At the DFT (LDA) level, SrSeS in Cc (on the lattice of BaSeS) (remark: without LO-TO splitting) shows a highest zone-center phonon frequency of 313 cm-1.
According to WC, rhombohedral elemental bismuth in R-3m (remark: doubtful: it includes the strain energy of another functional's geometry) has an energy relative to the Cmce structure of -40.70 meV/atom.
According to rev-vdW-DF2, InFePBr in P4mm has a net magnetic moment of 0.5 μB/atom.
According to MACE-MPA-0 (machine-learned potential), NaLaHf2O6 in P4/mmm has a shear modulus (Hill average) of 79.46 GPa, a Young's modulus (Hill average) of 206.8 GPa, an elastic constant C11 of 318.4 GPa, an elastic constant C12 of 79.98 GPa, an elastic constant C13 of 108.8 GPa and an elastic constant C33 of 331.4 GPa.
According to PET-OMAD-S (machine-learned potential), Ti2NbW3Al10 in P4mm (+3% biaxial strain in the (110) plane) has an energy relative to the unstrained cell of 26.03 meV/atom and a mean in-plane stress, positive in tension of 8.577 GPa.
At the HSE06@PBE level, ordered Sn0.5Si0.5O2 in P-421m (-0.75% biaxial strain in the (001) plane) shows a theoretical smallest direct gap of 3.649 eV.
At the DFT (r2SCAN) level, alpha-caustic soda (+4.5% biaxial strain in the (001) plane, other dimensions held) shows a hole mass (harmonic mean over directions) of 1.536 m_e, an energy relative to the unstrained cell of 7.431 meV/atom and a mean in-plane stress, positive in tension of 2.599 GPa.
At the DFT (LDA) level, InGaAlN3 in P3m1 shows a formation energy of -0.8 eV/atom.